We ran DFT (PBEsol) on a neutral Fe vacancy (8-fold site) in Fe3Co4Si (I4/mmm) (32-atom cell) and found that its density of states within about 0.4 eV of the Fermi level is 0.740 states/eV per atom, its spin polarisation near the Fermi level is -43.09 %, its net spin moment of the cell is 51.32 μB and its largest spin moment on one atom is 2.763 μB.